Calculated properties

DFT-r2SCAN run on NiAuIn3 (space group P2/m) finished: mean distance d_avg of the 11 nearest atoms from the Ni site = 2.866 Å
DFT-r2SCAN run on NiGe2 (space group C2/m) finished: mean distance d_avg of the 11 nearest atoms from the Ni site = 2.728 Å